With HSE06-D3(BJ)//r2SCAN+rVV10, we obtain for the reaction GaCl(g) → GaCl* (adsorption of a growth species) on clean GaN(11-20) (1.14 nm² cell) (remark: not checked against measurements) an adsorption energy (negative values indicate binding) of -2.14 eV. With r2SCAN+rVV10, we obtain for AlMe3 adsorbed on α-cristobalite SiO2(101) with 2.4 OSiMe3 and 2.4 OH per nm² (coverage 0.61 per nm², intact) (remark: not checked against measurements; distant slab atoms move, so it may depend on the cell's size; one of several forms of this termination) an energy of adsorption from one-half of an isolated hexamethyldialuminum molecule of -0.42 eV.